First-principles data

Q: What does HLE16 give for ZnRuLaSr2BaO8 (space group Amm2)?
A: The net magnetization is 0.21 μB/atom.

Task: estimate the DFT-HSE06 result for the (111) surface of L12 PtNi3 (space group Pm-3m) (6.2 Å film).
Answer: computed electronic band gap 0.00 eV

Task: estimate the HSEsol result for the (100) surface of Mg4Sn3 (space group Immm) (4.9 Å film).
Answer: computed electronic band gap 0.00 eV

Q: What does r2SCAN+SOC give for neutral V_Sn (site 1 of 3) in Sn4Au3AgLa2 (space group P-4m2) (supercell size: 30 atoms, reference: pure elements) (remark: doubtful: it includes the strain energy of another functional's geometry)?
A: The E_f is 0.71 eV.